Computed values

We ran DFT-r2SCAN on α-Ga2O3 (R-3c) doped with Ge on 1.56% of the Ga sites (6.5×10²⁰ cm⁻³) (periodically repeated neutral dopants, lattice constants fixed at the undoped r2SCAN values, no SOC) (remark: not checked against measurements) and found that its E_F relative to the CB edge (undoped host, equal number of excess electrons, jellium countercharge) is 0.885 eV.

We ran LAK on r2SCAN geometries on a Zn atom (bonded to 4 O at 1.86 to 2.09 Å) in amorphous In-Ga-Zn oxide (In:Ga:Zn = 1:1:2) (defect-free, quenched sample 7) (remark: such values missed their lab check; a learned potential made the glass) and found that its ⁶⁷Zn quadrupole coupling constant (C_Q) is -29.5 MHz.

When the non-polar Pbcn phase of Hf0.75Zr0.25O2 with 6.25% of the cations replaced by Mg and 3.12% of the O sites vacant for charge compensation (fully relaxed Hf23Zr7Mg2O62 supercell, one special quasi-random structure) is calculated with r2SCAN+rVV10, the effective coordination number of O is 2.9 and the average bond length of O is 2.076 Å.

When the reaction Zn(C2H5)2(g) + 1/4 [CuCl]4(g) → Cu(s) + Zn(C2H5)Cl(g) + 1/2 C2H4(g) + 1/2 C2H6(g) is calculated with optB88-vdW//rev-vdW-DF2 (remark: this method missed its lab check, putting depositions too far uphill), the reaction energy (electronic) is -1.07 eV, the reaction Gibbs energy at 200 °C with all gaseous species at partial pressures of 1 bar is -1.51 eV, the reaction Gibbs energy at 300 °C with all gaseous species at partial pressures of 1 bar is -1.60 eV and the reaction Gibbs energy at 400 °C with all gaseous species at partial pressures of 1 bar is -1.69 eV.

We ran r2SCAN+rVV10 on the band of the Si-O stretch of OH bonded to Al and Si (one mode per cell) at the reacting site before the step Al-O-H* + HfCl4 → Al-O-HfCl3* + HCl (earlier: AlMe3 monomer binds at O-H and loses Me as CH4, then H2O replaces the grafted group's Me with OH, releasing CH4 (twice)) on hydroxylated (101) face of α-cristobalite SiO2 with 4.9 OH nm⁻² present as single silanols (cell area 1.6 nm²) (remark: not checked against measurements; less sure, as it couples to atoms that were held) and found that its IR intensity per cell with the field normal to the surface is 7.9 km/mol.

When Al replacing C (AlC) in 4H-silicon carbide (4H host, Al at a hexagonal C site (off-site relaxed, interstitial + vacancy-like), charge +3, 2 unpaired electrons, without free-carrier scattering, 1e20 defects per cm³, 300 K, RTA) is calculated with HSE06 (partly with r2SCAN force constants) + T-matrix and Boltzmann transport (remark: the same calculation in r2SCAN missed its lab check on dopants that give free carriers; the defect's scattering is probably a little low; leaves out scattering by the defect's spin or reorientation; from a small supercell, whose images affect the defect strongly), the upper cutoff frequency for 50% of the cumulative phonon thermal conductivity is 2.4 THz and the cutoff phonon mean free path for 50% accumulation of κ_lat is 2100 nm.

We ran PBEsol + Kubo-Greenwood on randomly placed Cu atoms on Ir sites in Ir (Fm-3m) (5.8 per 100 lattice sites, atoms at rest, averaged over directions) and found that its ρ_0 is 20.6 μΩ-cm and its ρ_res/c (c = defect concentration) is 3.6 μΩ cm per % of sites.

When gaseous Al(vinyl)Cl (name: chloro(vinyl)aluminium) is calculated with G0W0@ωB97X-D3(BJ)//ωB97X-D3(BJ) (remark: not checked against measurements), the IE of occupied level 1, numbered from the top with degenerate levels merged is 8.2 eV, the IE of occupied level 2, numbered from the top with degenerate levels merged is 10.6 eV, the IE of occupied level 3, numbered from the top with degenerate levels merged is 11.2 eV, the IE of occupied level 4, numbered from the top with degenerate levels merged is 11.7 eV, the IE of occupied level 5, numbered from the top with degenerate levels merged is 12.0 eV and the IE of occupied level 6, numbered from the top with degenerate levels merged is 13.9 eV.

When Al replacing Zr neighboring an interstitial H atom (Al_Zr–H_i) in HfZrO4 (HZO) (Pc, monoclinic) (net spin moment: 1 μB for charge -1, 0 μB for charge -2, metastable defect configuration for charge -2) is calculated with DFT-HSE06 (remark: one charge is never the lowest (negative U)), the offset ΔQ of the potential energy curve minima for charge states -1 and -2 is 2.50 amu^½ Å and the ΔR_max between charge states -1 and -2 is 0.15 Å.

We ran DFT-r2SCAN on the recoil ejection of HfF from the surface of bare a-HfO2 modified by 2:1 F-for-O replacement (10.0/nm²) (HfF with its bridging ligands kicked collectively along the outward normal, 3 Hf–O + 2 Hf–F + 1 F–Hf bonds to the surface, Hf depth 3.39 Å below the top atom, cell area 1.19 nm², 0 K) (remark: a learned potential made the glass) and found that its mean length of its Hf–O bonds with the surface prior to the kick is 2.04 Å, its mean length of its Hf–F bonds with the surface prior to the kick is 2.06 Å, its F–Hf bond length to the surface before the recoil is 2.18 Å, its Hf–F distance inside the group before the recoil kick is 2.02 Å, its Q_Bader(group) before recoil is 1.98 e and its QTAIM charge of the kicked Hf atom prior to the kick is 2.70 e.

When the ligand transfer F* + TiCl4 → Cl* + TiFCl3, which hands Cl to a top Zr atom (originally bonded to 5 F and 3 O; already with 2 Cl in place of as many F) on surface-fluorinated monoclinic ZrO2(-111) (F coverage: 18.0 atoms/nm²) (1.33 nm² surface cell) is calculated with r2SCAN+rVV10 (remark: other bonds change too; the ligand ends on another atom; the starting surface has a lower form; the surface is metastable, as it has a lower form), the zero-point vibrational energy correction to the overall reaction energy, separated reactants to separated products is 0.00 eV.

We ran DD-PBE0 on HSE06 geometries on In replacing Ga neighboring a Ga-site vacancy (InGa–VGa) in beta-gallium(III) oxide (charge -1, spin 1, on the Ga site with 4 O at a mean 1.84 Å and the Ga site with 6 O at a mean 2.00 Å, about Cs symmetry, nucleus: Ga with 6 O at 1.91 to 2.09 Å, 1.98 Å from the atom with the most spin, mean of 2 alike) and found that its C_Q(⁶⁹Ga) is 12.4 MHz and its Voronoi atomic spin population ρ is -0.006 electrons.

We ran RPBE//rev-vdW-DF2 on the reaction Ru(CH2CHCHCH2)(PhEt)* → Ru(CH2CHCHCH)(PhEt)* + H* on Ru(0001) precovered with 5.0 O per nm² (1.59 nm² cell, PhEt: ethylbenzene) and found that its saddle-point energy with respect to the gaseous reactant is 1.14 eV and its change in apparent activation energy relative to the clean surface, both measured from the gas phase is 1.28 eV.

When a Hf atom (bonded to 7 O at 2.15 to 2.28 Å and 1 N at 2.19 Å; bonded to the added N; 3.1 Å into the monoclinic HfO2(010) from the electrode's outer plane) at N on O's site (2.1 Å into the monoclinic HfO2(010) from the electrode's outer plane) in a stack of monoclinic HfO2(010) sandwiched between TiN(001) electrodes with an excess of 3.7 O atoms/nm² is calculated with PBEsol ΔSCF on r2SCAN geometries (remark: atoms' shifts narrowly missed their lab check; one small model of the interface; the shift's zero is unsure by a few tenths of an eV; the frozen core made Hf's shifts 21% too large in test molecules), the binding-energy shift of the Hf 4f photoelectron line from its mean position in defect-free m-HfO2(010) at 3–5.5 Å from the metal is 0.05 eV, the Hf 4f ΔBE, initial-state part (ref. mean line 3–5.5 Å from the metal in defect-free m-HfO2(010)) is 0.27 eV and the core-hole screening contribution to the Hf 4f BE shift, referenced to the average over sites 3–5.5 Å from the metal in defect-free m-HfO2(010) is -0.22 eV.

We ran TASK on O interstitial defect in the vicinity of the monoclinic HfO2(001)/a-SiO2 interface (2.2 Å into the monoclinic HfO2 from interface 1, bonded to 2 Hf + 1 O at charge +2, bonded to 2 Hf + 1 Si at charge -2) (remark: one site in one model; not converged with the cell's size; its depth differs with its charge; the same calculation in HSE06 missed its lab check) and found that its ε(+2/+1) − E_VBM (monoclinic HfO2) is 0.75 eV.

When one Cl adatom on adsorbate-free wurtzite ZnO(10-10) is calculated with rev-vdW-DF2 (remark: not checked against measurements), the adsorption energy referenced to the isolated gas-phase atom (negative if bound) is -2.098 eV.

When gaseous SiMe2(NiPr2) (name: (diisopropylamido)dimethylsilicon) is calculated with binary-encounter-Bethe (BEB) theory on G0W0 levels//ωB97X-D3(BJ) (remark: this method missed its lab check), the total electron ionization (EI) cross-section maximum is 30.6 Å².

When an O atom (bonded to 2 In and 1 Ga; 3.01 Å from the defect) at interstitial H (charge -1; as H on metal; nearest metals Zn at 1.8 Å, In at 2.0 Å, Zn at 2.0 Å, Ga at 3.1 Å and Zn at 3.6 Å) in a-InGaZnO (In:Ga:Zn = 1:3:2) is calculated with DFT-r2SCAN (remark: such values missed their lab check; a learned potential made the glass; usually not the lowest form at this charge; includes a lasting rearrangement of the glass), the nuclear quadrupole coupling constant C_Q of ¹⁷O is 4.94 MHz and the quadrupole asymmetry parameter η is 0.48.

We ran harmonic transition-state theory on optB88-vdW//rev-vdW-DF2 on the reaction Ni(CH2CHCH2)(Cp)* → Ni(Cp)* + CH2CHCH2* on Ni/Si-terminated NiSi(111) precovered with 4.3 I per nm² (surface cell area 1.16 nm²) (remark: the same calculation in rev-vdW-DF2 missed its lab check on clean surfaces' barriers; the layer rearranges into a higher form than its reference, and a lower one may exist; any barrier to entering the layer is left out; may be too fast, as any rise to the separated fragments isn't counted) and found that its base-10 logarithm of the reaction probability per incident gas molecule at 300 °C, if not blocked by the layer is -6.5.

When the reaction Ti(N(CH3)2)2Cl2* → Ti(N(CH3)2)2Cl* + Cl* on Al-terminated Al3Ti(110) precovered with 8.6 Cl per nm² (surface cell area 1.4 nm²) is calculated with r2SCAN+rVV10//rev-vdW-DF2 (remark: the same calculation in rev-vdW-DF2 missed its lab check on clean surfaces' barriers; the surface itself rearranges; the layer rearranges into a higher form than its reference, and a lower one may exist; may include a further rebuilding of the surface; the layer is metastable; only an estimate, as no saddle converged; it binds differently on the clean surface), the change in apparent activation energy relative to the clean surface, both measured from the gas phase is 2.71 eV.

We ran PBEsol ΔSCF on r2SCAN+rVV10 geometries on a Cl atom (bonded to 3 Y of the surface) of reacted HCl (split into Cl (on Y) and H (on O)) on uncovered (111) face of Y2O3 in its bixbyite form (at a coverage of 0.52/nm²) (remark: its lab check passed, but had no case like this; other products may be lower) and found that its Cl 2p3/2 core ionization energy (relative to the vacuum level of the surface with no adsorbate, calibrated using one experimental peak) is 203.41 eV.

When C-doped GaAlAs2 (P-4m2, 3.12% of Ga sites substituted, 3.4×10²⁰ cm⁻³) (neutral dopants arranged periodically in an ordered alloy, fixed undoped r2SCAN cell, without spin-orbit interaction) is calculated with DFT-r2SCAN (remark: not checked against measurements), the Γ-valley energy relative to the conduction band minimum in the undoped host is 0.074 eV, the doping shift ΔE_Γ − ΔE_c of the CB valley at Γ relative to the band edge is 0.003 eV, the E_C at 0.94 of ΓM minus E_CBM (undoped host) is 0.304 eV and the shift on doping of the conduction valley located 0.94 of the way from Γ to M relative to the conduction band minimum is -0.048 eV.

We ran r2SCAN+rVV10//rev-vdW-DF2 on the dissociation step *CH3NH2 → *CH3 + *NH2 on the (111) facet of Pt (remark: the same calculation in rev-vdW-DF2 missed its lab check) and found that its activation energy (E_a) relative to the adsorbed reactant state is 2.34 eV and its saddle-point energy with respect to the gaseous reactant is 0.70 eV.

We ran harmonic transition-state theory on r2SCAN+rVV10//rev-vdW-DF2 on SiBrCl* ⟶ SiBr* + Cl* on the Si-terminated ZrSi2(021) surface (c < a < b) (remark: the same calculation in rev-vdW-DF2 missed its lab check on barriers; the saddle is mainly another motion than the bond's breaking) and found that its log10 of the rate constant of the forward reaction in s⁻¹ at 200 °C is 8.7, its log10 of the rate constant of the forward reaction in s⁻¹ at 300 °C is 9.3, its log10 of the rate constant of the forward reaction in s⁻¹ at 400 °C is 9.7 and its log10 k_b (s⁻¹ per site, unit coverages) at 300 °C is 1.6.

We ran PBEsol on rescaled r2SCAN geometries on a free-standing 0.7 nm thick (01-11) film of Ta2N (ditantalum nitride) (P-3m1, trigonal) (9-atomic-layer slab, both surfaces Ta-terminated, unrelaxed spacing of 0.18 Å to the subsurface N layer, T = 300 K, transport along [11-2-3]) (remark: not checked against measurements) and found that its ballistic Landauer conductance per unit width at μ − E_F = -0.2 eV is 4.90 G₀/nm, its ballistic Landauer conductance per unit width at μ − E_F = -0.1 eV is 4.33 G₀/nm, its ballistic Landauer conductance per unit width at μ − E_F = +0.1 eV is 4.41 G₀/nm and its ballistic Landauer conductance per unit width at μ − E_F = +0.2 eV is 4.86 G₀/nm.

When the gas-phase protolysis PtF6 + (CH3)3CNH2 → Pt((CH3)3CNH)F5 + HF is calculated with ωB97M-V//ωB97X-D3(BJ), the Eckart tunneling correction factor for the highest transition state at 100 °C is 1, the Eckart tunneling correction factor for the highest transition state at 200 °C is 1, the Eckart tunneling correction factor for the highest transition state at 300 °C is 1 and the Eckart tunneling correction factor for the highest transition state at 400 °C is 1.

We ran DFT-r2SCAN on an interstitial vanadium atom in Ta4N3 (I4/mmm, tetragonal) (ordered-vacancy NaCl-type structure) and found that its Bader charge on V is 0.45 e, its μ(V) is 0 μ_B, its trace of the relaxation volume tensor is 14.3 Å^3, its shortest V-N interatomic distance is 2.18 Å and its shortest V-Ta interatomic distance is 2.27 Å.

When a substitutional Au impurity neighboring an interstitial vanadium atom in Si (silicon) (charge +1, spin 1/2, about C2v symmetry, nucleus: Si with 3 Si at 2.35 to 2.39 Å, 1 V at 2.43 Å and 1 Au at 2.46 Å, 2.43 Å from the atom with the most spin, mean of 2 alike) is calculated with PBEsol on HSE06 geometries (remark: the ground state is unsure; may be spin-contaminated; the isotropic part lacks core polarization), the isotropic hyperfine interaction with the ²⁹Si nucleus is 24.9 MHz and the ²⁹Si anisotropic HFCC A_aniso (A∥ = A_iso + 2A_aniso) is 4.55 MHz.

When an O atom (bonded to 3 Al of the surface) of reacted CO2 (split into O (on Al) and CO (on Al)) on clean (111) surface of aluminum (at a coverage of 0.91/nm²) is calculated with RPBE ΔSCF on r2SCAN+rVV10 geometries (remark: its lab check passed, but had no case like this; other products may be lower), the O 1s binding energy (referenced to the Fermi level, calibrated to one measured line) is 530.82 eV.

When V_S+H near the h-BN/1L-MoS2 interface (1.5 Å from interface 1 in monolayer MoS2) is calculated with HSE06+D3(BJ) (remark: one site in one model; the defect moves or rebonds away from this site; includes a wider rearrangement of the stack; not checked against measurements), the binding energy (positive if bound) relative to interstitial H 0.5 Å into the h-BN (Fermi level at the VBM of monolayer MoS2) is 0.50 eV and the binding energy (positive if bound) relative to interstitial H 0.5 Å into the h-BN (Fermi level at mid-gap of monolayer MoS2) is 0.87 eV.

We ran ωB97M-V/SMD//B3LYP-D4 with 12 explicit outer waters on [Hg(C10H12N2O8)(H2O)]2− in water (capped trigonal prismatic, singlet, ligand bound by 2 amine N and 4 carboxyl O; ligand, in any protonation state: ethylenediaminetetraacetate) and found that its total IAO charge on the outer water molecules is -0.61 e.

We ran PBEsol on r2SCAN geometries on the recoil ejection of O from the surface of bare anatase TiO2(101) (1.16 nm² cell at 0 K, topmost O with 2 O-Ti bonds to the surface, kick at 25° from the outward normal and a random open azimuth) (remark: not checked against measurements) and found that its energy to remove a neutral O atom to infinity without relaxation is 8.99 eV.